Simulation summary

amorphous SiO2 surface with a coverage of 4.1 OH/nm², etch step (*O)2Si(OH)2 + HCOOH(g) → (*O)Si(OCHO)(OH)2 + *OH (HCOOH breaking the Si-O back bond; once the site has reacted with 1 H2O), Si site with initial Si-O bond lengths of 1.61, 1.63, 1.63 and 1.63 Å, cleavage of the 1.63 Å bond, 1.45 nm² surface cell by r²SCAN+rVV10 (remark: one patch of a glass that a learned potential made; one site of one small amorphous model; the surface is metastable, as it has a lower form) => Si-O distance at the transition state (a bond that the reaction forms) 1.75 Å, O-H distance at the transition state (a bond that the reaction forms) 1.03 Å, O-H distance at the transition state (a bond that the reaction breaks) 1.45 Å, Si-O distance at the transition state (a bond that the reaction breaks) 2.08 Å